First-principles data

We ran r²SCAN+D3(BJ) on the point defect P_Al⁰ (site 2 of 3) in Al₃In₃PAs₅ (R3) (pure-element reservoirs, 24-atom supercell) (remark: doubtful: it includes the strain energy of another functional's geometry) and found that its defect formation energy is 2.92 eV.